Simulation summary

Y2NiGa (P21/m)
functional: r²SCAN
absolute value of eQV_zz/h at the gallium nucleus: 25.2 MHz
highest pure quadrupole resonance frequency of gallium: 12.7 MHz

K2Co3(SO4)3(OH)2·2H2O (Cmc21)
functional: r2SCAN+U
slope of E_g versus pressure: -18.5 meV/GPa
calculated hydrostatic deformation potential of the gap (dE_g/dlnV): 0.87 eV
calculated direct band gap deformation potential ∂E_g,dir/∂ln V: 0.90 eV
volume dependence of the magnetic moment, ∂ln m/∂ln V: 0.01
bulk modulus under hydrostatic loading: 46.9 GPa

K2TiH2F8 (P21/c)
functional: r²SCAN
average Bader volume of K: 19.3 Å3
average Bader volume of Ti: 6.5 Å3
average Bader volume of H: 1.0 Å3
average Bader volume of F: 16.5 Å3

Na2PbUS4 (P2/m)
functional: r²SCAN
total magnetic moment per atom: 0.00 μB/atom

Tm2Mo2C3 (C2/m)
functional: r²SCAN
Mo–C nearest-neighbor distance: 2.02 Å
Tm–C nearest-neighbor distance: 2.37 Å

Hf3MnFe8 (R3m)
functional: r²SCAN
Hf 5d orbital occupancy per atom: 3.2
DOS-weighted average of E − E_F over occupied Hf 5d states: -2.34 eV
Mn 3d orbital occupancy per atom: 5.6
DOS-weighted average of E − E_F over occupied Mn 3d states: -2.22 eV
Fe 3d orbital occupancy per atom: 6.8
DOS-weighted average of E − E_F over occupied Fe 3d states: -2.35 eV

HfVAs (Pnma)
functional: r²SCAN
hafnium 5d density of states at the Fermi energy per eV per hafnium atom: 0.38
vanadium 3d density of states at the Fermi energy per eV per vanadium atom: 0.61
arsenic 4s density of states at the Fermi energy per eV per arsenic atom: 0.007
arsenic 4p density of states at the Fermi energy per eV per arsenic atom: 0.057

YCuSn (P63/mmc)
functional: r²SCAN
Sn 5p orbital occupancy per atom: 3.4
DOS-weighted average of E − E_F over occupied Sn 5p states: -2.60 eV